Computed values

## V4Ag3CuO12 (Immm, orthorhombic), +3% biaxial strain in the (001) plane, other dimensions held
GGA-PBEsol results
remark: doubtful: the average over energy may be far from the value at the Fermi level itself, and can even change the other way
density of states within about 0.4 eV of the Fermi energy: 0.427 states/eV per atom

## TiMnF6 (Fm-3m, cubic)
HSE06 results
largest on-site spin moment: 4.641 Bohr magnetons